Simulation summary

Compound, Space group, Case, Functional, Result
natisite-type Li2VSiO5, -, -, PBE, energy of formation -2.38 eV per atom
LuAcS3, #62, -, r2SCAN+rVV10, density 7.00 g/cm³; energy above competing phases 19 meV/atom
KVMoO6, Cm, -, G0W0 with the Bethe-Salpeter equation (from r2SCAN), theoretical optical gap by G0W0 and the Bethe-Salpeter equation 3.20 eV; energy of the lowest direct exciton by G0W0 and the Bethe-Salpeter equation 3.25 eV; theoretical binding energy of the exciton that the optical gap counts 1.71 eV
LiCu4FeO8, #216, "double counting: following, kelvin: 600", PBEsol+DMFT at 600 K, "magnetic ions' share of the states at the poorer edge of the gap by DMFT, taken as 0 if there is no gap or a wide band sets it 36 %"
Ag5Cl7, #1, -, HSE06, theoretical band gap 0.64 eV
NiMoN2, #194, -, r2SCAN, largest atomic moment 1.35 μB; size of the spin polarisation at Fermi level 0.0 %; lead of parallel spins over the best other order -110.3 meV per magnetic atom
EuMg2H6, P4/mmm, -, r2SCAN, density 3.10 g/cm³; energy above competing phases -4 meV/atom; cohesive energy 2.60 eV/atom; states at Fermi level 0.01 per eV per atom
Ti2VB4C, #156, -, r2SCAN, volume 8.8 Å³ per atom